r²SCAN predicts that Nb$_{3}$Be$_{2}$ in P4/mbm (r2SCAN structure) has a product of bulk resistivity and electron mean free path for current along a, with constant mean free path of 10.7 ×10⁻¹⁶ Ω m², a (ρ₀λ)_c, constant mean free path of 7.52 ×10⁻¹⁶ Ω m² and a constant-mean-free-path ρλ (harmonic mean over the three principal axes) of 9.38 ×10⁻¹⁶ Ω m².
HSE06 ΔSCF on r2SCAN geometries predicts that the nearest metal to an H on metal at an O vacancy holding one H (charge -1; with two electrons trapped on metals) in amorphous InGaZnO_x (In/Ga/Zn molar ratio 1/1/2) (remark: not checked against measurements; a learned potential made the glass; most sites may ionize in a larger cell; some sites include a lasting rearrangement of the glass; most sites are probably less stable than at charge +1) has a 1-standard-deviation spread of the Ga 2p XPS chemical shift over the 5 sites at which that atom is gallium of 0.29 eV.
HSE06 predicts that P on N's site in wurtzite GaN in P63mc (in its lowest form at each charge) (remark: not checked against measurements) has a charge-state transition level (+/0) referenced to the VBM of 0.21 eV, a ∂(ε(+1/0) − E$_{VBM}$)/∂P of -1 meV/GPa and a linear pressure coefficient of E$_{CBM}$ − ε(+1/0) of 39 meV/GPa.
HSE06 gives a vacant O site near the interface of the Hf$_{0.5}$Zr$_{0.5}$O$_{2}$/SiO$_{2}$ stack on the (001) face of Si (3.7 Å into the amorphous Hf0.5Zr0.5O2 from interface 3, the second interface of SiO2 with Hf0.5Zr0.5O2, at a site bonded to 2 Hf + 1 Zr, Fermi level at the VBM of Si, against O2 molecules) (remark: one site in one model; a lower structure may be missing; not checked against measurements) a formation energy, charge state +2 of 4.98 eV.
PBE0-D3(BJ) gives gaseous [Sb(OH)3]2 a minimum Sb-O distance from the central atom to a ligand of 1.936 Å, a longest Sb-O bond length, centre to ligand of 2.430 Å, a partial charge on the central Sb from IAO population analysis of 1.49 e, a QTAIM charge on the central Sb of 1.96 e and an interatomic distance between the two central atoms of 3.722 Å.
r2SCAN+rVV10//rev-vdW-DF2 predicts that the reaction IrH(PF3)4(g) + Al(CH3)3(g) → IrAl(s) + 4 PF3(g) + C2H6(g) + CH4(g) (remark: this method missed its lab check, putting depositions too far uphill) has an electronic contribution to the reaction energy of -0.37 eV, a reaction free energy at 200 °C with each gas at 1 bar of -3.03 eV, a reaction free energy at 300 °C with each gas at 1 bar of -3.55 eV and a reaction free energy at 400 °C with each gas at 1 bar of -4.06 eV.
LDA predicts that polar orthorhombic (Pca21) Hf$_{0.5}$Zr$_{0.5}$O$_{2}$ ((011) film at +2% biaxial strain, one quasi-random Hf16Zr16O64 cell, single domain, axis 1 the long one and 3 along the polarization as counted from fluorite) (remark: not checked against measurements) has a piezoelectric strain coefficient d$_{33}$,f of a clamped thin film, normal to the film plane of -2.75 pm/V.
scalar-relativistic r2SCAN gives a pair of neutral Se and Re atoms in vacuum (lowest electronic state found, head-on collision, by centre-of-mass energy) (remark: not checked against measurements) an internuclear separation at closest approach for E = 1000 eV of 0.676 Å and an internuclear separation at closest approach for E = 3000 eV of 0.501 Å.
HSE06 gives Zr-site Mg (Mg$_{Zr}$) in monoclinic zirconia in P2$_{1}$/c (charge -2) an interatomic distance r(Mg–O) to the 4th closest O atom of 2.20 Å, a bond-stretching force constant k between Mg and its 4th closest O atom of -0.4 eV/Å², an interatomic distance r(Mg–O) to the 5th closest O atom of 2.25 Å, a bond-stretching force constant k between Mg and its 5th closest O atom of -0.8 eV/Å², an interatomic distance r(Mg–O) to the 6th closest O atom of 2.25 Å and a bond-stretching force constant k between Mg and its 6th closest O atom of -1.2 eV/Å².
PBE0-D3(BJ)//ωB97X-D3(BJ) gives the protonolysis reaction Ga(CH$_{3}$)$_{3}$(g) + HCOOH(g) → Ga(HCOO)(CH$_{3}$)$_{2}$(g) + CH$_{4}$(g) (remark: the same calculation in ωB97M-V missed its lab check on activation energies) a H(TS) − H(separated reactants) at 298 K on the singlet (S = 0) surface of -35.9 kJ mol⁻¹.
r2SCAN+rVV10 gives a C atom (in C4F6; bonded to 2 F and C) of reacted hexafluorobutadiene (inserted into a surface Si-O bond) on dehydrated a-SiO$_{2}$ surface carrying free OH groups (1.4 per nm²) alongside strained, exposed Si atoms (coverage 0.69 per nm²) (remark: one small patch, and a learned potential made the glass; the surface is metastable, as it has a lower form; other products may be lower) a carbon–fluorine bond length of 1.31 Å, an internuclear distance of the carbon-carbon bond of 1.33 Å and a height relative to the topmost heavy atom of the surface before adsorption of 2.5 Å.
HSE06 gives interstitial As (As$_{i}$) in B-tantalum pentoxide (remark: a lower state may be missing; a less sure level; an unsure finite-size correction; the host's gap is unsure; this method missed its lab check) a charge-state transition level (5+/3+) referenced to the VBM of 2.77 eV and a charge-state transition level (5+/3+) under the CBM of 1.99 eV.
optB88-vdW//rev-vdW-DF2 gives the elementary step CH$_{3}$C(O)$_{2}$CHC(CH$_{3}$)O* + O* → CH$_{3}$C(O)$_{2}$CHC(CH$_{2}$)O* + OH* on Ru(10$\bar{1}$1) (remark: not checked against measurements) a ΔE$_{rxn}$ (species adsorbed separately) of 0.10 eV.
one-shot HSE06 on r2SCAN+rVV10 orbitals and geometries gives a freestanding rutile-type TiO$_{2}$ (P42/mnm) nanosheet with (101) faces and a thickness of 6 cation layers (2×1 cell, with 2 × (O replaced by NH) on each face per 50 Å² cell) (remark: not checked against measurements; sensitive to the arrangement of H; one-shot gaps come out too wide in this compound; the k-mesh can miss a band edge) an average electron affinity (EA) of the top and bottom surfaces of 3.27 eV and a computed bandgap energy (counting any surface states) of 3.70 eV.
LC-ωPBE-D3(BJ)/SMD//B3LYP-D4 predicts that the aqueous cleavage of the Si-O bond of Si(OH)2-O in the ring Si(OH)2O(SiH2O)3 (a cluster model of SiO2) by F⁻ (3 further explicit waters, etchant at 1 mol/L, associative path) (remark: this method missed its lab check) has an activation free energy at 25 °C (largest rise from the reactants or any earlier minimum) of 68.9 kJ mol⁻¹ and a log10(k$_{Eyring}$/s⁻¹) per bond at 25 °C with 1 mol/L etchant of 0.7.
rev-vdW-DF2 gives Co(CO)$_{3}$(NO) on Co/Si-terminated CoSi(100) with 20.5 preadsorbed Co atoms/nm² (1.17 nm² cell) (remark: an adsorbed state may be short-lived; it may split as it lands) a net QTAIM charge on the adsorbate of -1.77 e, an adsorption-induced work function change of 0.57 eV and a wavenumber of the stiffest harmonic adsorbate mode of 2032 cm⁻¹.